Compound, Space group, System, Method, Remark, Result
a-GaZnO (Ga:Zn = 2:1), -, "O atom (of a hydroxyl; neighbours Ga at 1.92 Å (which has 4 O), Zn at 2.01 Å (4 O), Zn at 2.18 Å (4 O); H at 0.985 Å; 0.98 Å from the defect) at interstitial H (charge +1; as a hydroxyl; nearest metals Ga at 2.4 Å, Zn at 2.5 Å, Ga at 2.7 Å, Ga at 2.8 Å and Zn at 2.8 Å)", DFT-r2SCAN, such values missed their lab check; a learned potential made the glass, C_Q (e²qQ/h) of ¹⁷O -5.15 MHz; asymmetry parameter of the nuclear quadrupole interaction 0.79
bare TiN(100), -, "Al atom (bonded to 3 Cl, and to N of the surface) of intact adsorbed AlCl3, coverage 0.86 per nm²", RPBE ΔSCF on r2SCAN+rVV10 geometries, "its lab check passed, but had no case like this; its calibration, in a metal, may not carry over", Fermi-referenced Al 2p3/2 XPS binding energy calibrated to a single measured peak 75.23 eV
amorphous form of InGaZnO4, -, "O atom (bonded to 2 In and 1 Ga; 3.90 Å from the defect) at interstitial H (charge -1; as a hydroxyl; nearest metals Zn at 2.4 Å, Ga at 2.4 Å, Zn at 2.5 Å, In at 2.7 Å and In at 2.8 Å)", DFT-r2SCAN, "not checked against measurements; a learned potential made the glass; metals trap two of the electrons, and in HSE06 such forms are almost never as stable as charge +1; without the cell's charged background, about 0.2 eV higher per unit of positive charge; with the core hole its sign may differ", "initial-state O 1s core-level shift (CLS) from the mean O binding energy in the defect-free film -0.12 eV; initial-state contribution to the O 1s binding energy shift, referenced to the same atom with no defect present 0.04 eV"
8-layer WSe2 slab with the stacking sequence AbA BcB CaC AbA BcB CaC AbA BcB, -, "stacking notation starts at the bottom, capitals mark anions", optB86b-vdW, not checked against measurements, VBM relative to the vacuum level above -5.129 eV; conduction band edge with respect to the vacuum level above the slab -4.233 eV
Al8Mo3, #12, "randomly distributed substitutional Mo on Al sites, concentration 8% on the aluminum sublattice, 6.1 per 100 sites overall", DFT-PBEsol, -, mass density 5.56 g cm⁻³; relative volume difference from the pristine crystal with the same number of sites (uncertain by 0.5 percentage points or more) 0.7 %
*MoOCl4 + *Si → *MoOCl3 + *SiCl on Mo(321), -, -, harmonic transition-state theory on RPBE//rev-vdW-DF2, "close to its periodic image, so may depend on the cell's size; only an estimate, as no saddle converged; further bonds break past the saddle", "200 °C forward rate constant per site at unit coverages, log10(k/s⁻¹) 8.2; 300 °C forward rate constant per site at unit coverages, log10(k/s⁻¹) 8.9; 400 °C forward rate constant per site at unit coverages, log10(k/s⁻¹) 9.5; base-10 logarithm of the per-site reverse rate constant in s⁻¹ at 300 °C and unit coverages 3.9"
a-InZnO (In:Zn = 5:1), -, "In atom (neighbours O at 2.12, 2.18, 2.22, 2.25 and 2.30 Å; nearest metal Zn at 2.88 Å; 1.95 Å from the defect) with the most spin in its sphere at an O vacancy (charge +1; the missing O was bonded to 1 In and 2 Zn; nearest metals Zn at 1.8 Å, In at 2.0 Å, Zn at 2.3 Å, In at 3.1 Å and In at 3.6 Å)", DFT-r2SCAN, a learned potential made the glass; it may ionize in a larger cell; this form is never the stable one in HSE06, s-orbital spin population in the atom's PAW sphere 0.069 electrons; n_p↑ − n_p↓ within the atomic PAW sphere 0.061 electrons; atomic d spin population ρ_d within the PAW radius 0.010 electrons
two-atom system of uncharged Sr and W in free space, -, "zero of energy at infinitely separated atoms, lowest electronic state obtained", scalar-relativistic MP2, "not checked against measurements; lacks spin-orbit coupling, which matters here; less sure, as one determinant describes the pair poorly", interaction potential at an internuclear distance of 2.2 Å 1.525 eV
polar orthorhombic (Pca21) Hf0.5Zr0.5O2 with S on 6.25% of the anion sites, -, "zero stress, one Hf16Zr16O60S4 special quasirandom structure (SQS)", r2SCAN+rVV10, -, mean atomic charge of Hf from Bader analysis 2.70 e; mean atomic charge of Zr from Bader analysis 2.65 e; mean atomic charge of O from Bader analysis -1.35 e; mean atomic charge of S from Bader analysis -1.15 e
bare W(100) slab, -, "one impact of a neutral 8 eV He atom, normally incident, aimed 0.70 Å from a top-layer W atom and 1.64 Å from one 1.5 Å deep, substrate temperature 0 K, depths relative to the highest substrate atom, negative above it", r2SCAN molecular dynamics, "one trajectory, not a mean", slab KE at t = 0.7 fs 0.00 eV; slab KE at t = 4 fs 0.00 eV; slab KE at t = 7.3 fs 0.00 eV; slab KE at t = 10.7 fs 0.00 eV; slab KE at t = 13.8 fs 0.07 eV; slab KE at t = 15.9 fs 0.25 eV
"aqueous cleavage of the Sn-O bond of Sn(OH)3-OIn(OH)2(H2O) (a cluster model of an oxide of In, Ga, Zn or Sn, such as IGZO or ITO) by oxalic acid", -, "3 additional explicit waters, etchant concentration 1 mol/L, via initial coordination of the entering group to the metal", PBE0-D3(BJ)/SMD//B3LYP-D4, "this method missed its lab check; includes the metal's uptake of water; the metal may hold too few waters; forms with a further bridge, which can be much lower, were left out", "Gibbs free energy of association of the separated reactants into the reactant complex at 25 °C -26.0 kJ mol⁻¹; ΔG of the intermediate vs. separated reactants (bond intact, new ligand other than H2O on the metal, 25 °C) -64.6 kJ mol⁻¹; free energy of the second transition state (Sn–O bond breaking) relative to the isolated reactants at 25 °C -2.0 kJ mol⁻¹; Gibbs free energy of the product complex relative to the separated reactants at 25 °C -19.3 kJ mol⁻¹"
C at the (10-13)[1-210] symmetric tilt grain boundary in hcp Ru, -, "interstitial, 4.5 solute atoms per nm²", r2SCAN + Landauer transport, this method missed its lab check on pure metals' clean boundaries; may not be converged, Δγ_GB (specific resistance change from the clean GB) 0.065 fΩ m²; specific resistance 0.383 fΩ m²; 1 − T̄ (T̄ = mean electron transmission probability) 40.2 %; G/A (Landauer) 1.050 ×10¹⁵ S/m²
gas-phase DEA channel In(NCO)2 + e⁻ → In(NCO) + NCO⁻, -, -, B2GP-PLYP-D3(BJ)//ωB97X-D3(BJ), not checked against measurements, thermochemical onset at 0 K -1.84 eV
CoAl (cobalt aluminide), #221, "one S atom captured by the Al monovacancy, 8 Co and 6 Al around the sulfur atom", r2SCAN+rVV10 on rescaled r2SCAN geometries, "not checked against measurements; run without spin, though r2SCAN would give the crystal moments; the small cell strains the interstitial, raising its energy", "vacancy trapping energy of interstitial sulfur neglecting zero-point energy (positive when trapping is favorable) 6.07 eV; E_b(S–vacancy) for interstitial S (positive = bound, incl. r²SCAN ZPE) 6.12 eV"
amorphous SiO2 with 4.1 OH/nm², -, "reaction O-H* + Hf(OtBu)4 → O-Hf(OtBu)3* + tBuOH (Hf(OtBu)4 = tetrakis(tert-butoxo)hafnium) at a full inhibitor layer of bis(dimethylamino)dimethylsilane (bound by SiMe2(NMe2)2 + H* → SiC4H12N* + C2H7N; 2.1 per nm²), in-plane cell area 1.45 nm²", HSE06-D3(BJ)//r2SCAN+rVV10, not checked against measurements; crowded by its periodic images; one patch of a glass that a learned potential made; the slab has a lower form, activation energy from the adsorbed state 1.87 eV
gaseous ZnEt(SiMe3), -, name: ethyl(trimethylsilyl)zinc, ωB97M-V//ωB97X-D3(BJ), -, C 2p AO contribution to the ionized MO (vertical ionization) 42 %; Si 3p AO contribution to the ionized MO (vertical ionization) 31 %; H 1s AO contribution to the ionized MO (vertical ionization) 10 %; Si 3s AO contribution to the ionized MO (vertical ionization) 5 %; C 2s AO contribution to the ionized MO (vertical ionization) 4 %; ionized-orbital character not attributable to occupied free-atom shells (vertical ionization) 7 %
the gas-phase dissociation Rh(N2) → Rh + N2, -, -, B2GP-PLYP-D3(BJ)//ωB97X-D3(BJ), not checked against measurements; a ground state's spin is unsure; an atom's spin-orbit lowering may be too small, D_0 0.99 eV
pre-reactive complex of the abstraction NbF5 + H → NbF4 + HF in the gas phase, -, doublet spin state, PBE0-D3(BJ)//ωB97X-D3(BJ), not checked against measurements, relative enthalpy at 298 K (vs. separated reactants) -0.5 kJ mol⁻¹
gaseous Ir(MeCp)(C4H6), -, name: (butadiene)(methylcyclopentadienyl)iridium, B2GP-PLYP-D3(BJ)//ωB97X-D3(BJ), not checked against measurements, vertical ionization potential 7.26 eV; IP_ad 6.77 eV
a-InZnO (In:Zn = 2:1), -, "Zn atom (bonded to 4 O; 3.39 Å from the defect) at interstitial H (charge -1; as H on metal; nearest metals In at 1.8 Å, In at 2.1 Å, In at 2.7 Å, Zn at 3.1 Å and Zn at 3.4 Å)", HSE06 on r2SCAN geometries, such values missed their lab check; a learned potential made the glass; usually not the lowest form at this charge, ⁶⁷Zn NQCC (C_Q) 22.1 MHz
reaction Ir(C2H4)2Cp(g) + 5/2 CH3CH(CH3)OH(g) → Ir(s) + 5/2 CH3C(CH3)O(g) + 9/2 C2H4(g), -, -, ωB97M(2) with measured sublimation enthalpies, the same calculation in ωB97M-V missed its lab check, heat of reaction at 298 K (ΔH) 2.39 eV
a-GaZnO (Ga:Zn = 1:5), -, "O atom (bonded to 4 Zn at 1.95 to 2.07 Å), no defects, quench #1", HSE06 on r2SCAN geometries, such values missed their lab check; a learned potential made the glass, C_Q (e²qQ/h) of ¹⁷O -1.73 MHz
amorphous Al2O3 with 7.2 OH per nm², -, "bis(tert-butylimido)bis(dimethylamido)molybdenum adsorbed on a full inhibitor layer of acetylacetone (enol) (bound by Hacac + OH* → C5H7O2* + H2O; 3.6 per nm²), less one molecule per cell,, 1.11 nm² cell", transition-state theory on rev-vdW-DF2//r2SCAN+rVV10, not checked against measurements; crowded by its periodic images; one patch of a glass that a learned potential made; the slab has a lower form; with estimated vibrations, "Arrhenius activation energy of molecular desorption at 250 °C 0.81 eV; 150 °C rate constant for desorption as the intact molecule, as log10(k/s⁻¹) 10.0; 250 °C rate constant for desorption as the intact molecule, as log10(k/s⁻¹) 11.9"
pseudomorphic W on Pd(111), -, -, DFT-PBEsol, the same calculation in r2SCAN+rVV10 missed its lab check on wetting, "energy per atom to add ML 1, referenced to strain-free bulk metal (negative if wetting) 0.66 eV; film growth energy per atom for monolayer 2, referenced to the relaxed bulk metal 0.30 eV; film growth energy per atom for monolayer 3, referenced to the relaxed bulk metal 0.42 eV; energy per unit area to cover the bare substrate with one monolayer taken from the bulk metal 1.62 J m-2; binding energy per atom of the first monolayer relative to free atoms (positive = bound) 8.49 eV; energy per atom to bury the first monolayer beneath the top substrate layer -0.92 eV"
Pca2_1 Hf0.5Zr0.5O2 (011) slab in vacuum (3 cation layers), -, "bulk P ∥ c, alternating Hf/Zr planes, unpassivated, faces labeled by P as cut", HSE06 on r2SCAN+rVV10 geometries, "not checked against measurements; the film left that phase as it relaxed, and what it became depends on the search", "surface excess energy per unit area relative to the parent crystal, averaged over both sides 1.340 J m-2; energy above the bulk monoclinic (P21/c) polymorph 1111.8 meV per cation; vacuum level of the positively polarized surface relative to the negatively polarized surface -1.53 eV"
isolated Ag adatom at a close-packed step of the Ag(100) surface, -, -, transition-state theory on RPBE with r2SCAN+rVV10's prefactor, "the same calculation in r2SCAN+rVV10 missed its lab check on barriers; the prefactor is assumed, and may be tenfold off", "k_ex,down per path (T = 25 °C) 62000 s⁻¹; k_ex,down per path (T = 100 °C) 2.1e+06 s⁻¹; k_ex,down per path (T = 250 °C) 1.1e+08 s⁻¹; k_ex,down per path (T = 400 °C) 1e+09 s⁻¹"
"Si (001) (2×1 phase, H-capped elsewhere)", -, "band of the bend of SiH bonded to Cl and two Si (the higher in wavenumber of 2 such; one mode per cell) at the reacting site before the step Cl* + H* → HCl(g) (with one atom from each of two neighbouring top atoms that aren't dimerised (SiH-Cl and SiH-H); each site atom also has an outer H), 2.4 nm² per periodic cell", DFT-PBEsol, -, ν̃_harm 715 1/cm
Ia-3 phase of In2O3 with germanium incorporated at 3.12% of its indium sites (9.5×10²⁰ dopants per cm³), -, "periodically repeated neutral dopants, site with 6 O neighbors and point symmetry -3, r2SCAN lattice constants of the pristine host, no SOC", LAK on r2SCAN geometries, not checked against measurements, calculated E_C − E_V of the undoped host 1.913 eV
beta-PdZn, #123, r2SCAN lattice parameters and atomic positions, DFT-PBEsol, -, ⟨v_F⟩ 11.7 ×10⁵ m/s
adsorbed Ni(CO) on Si-terminated NiSi2(111), -, -, rev-vdW-DF2, -, Bader net charge Q_ads -0.18 e; ΔΦ (after minus before adsorption) at one adsorbate per 1.15 nm² 0.09 eV; maximum harmonic vibrational wavenumber of the adsorbate 2031 1/cm
gas-phase proton-transfer reaction Rh(CH2CHCH2)(CO)2 + N2H4 → Rh(NH2NH)(CO)2 + CH3CHCH2, -, -, transition-state theory with Eckart tunneling on PBE0-D3(BJ)//ωB97X-D3(BJ), the same calculation in ωB97M-V missed its lab check on rates, log10 of the bimolecular rate constant in cm³/(molecule·s) at 100 °C (high-pressure limit) -22.5; log10 of the bimolecular rate constant in cm³/(molecule·s) at 200 °C (high-pressure limit) -20.9; log10 of the bimolecular rate constant in cm³/(molecule·s) at 300 °C (high-pressure limit) -19.7; log10 of the bimolecular rate constant in cm³/(molecule·s) at 400 °C (high-pressure limit) -18.9
unimolecular decomposition of TiCl(NH3)(g) to Ti(NH3)(g) and Cl(g), -, -, PBE0-D3(BJ)//ωB97X-D3(BJ), not checked against measurements; a ground state's spin is unsure, D_0 5.03 eV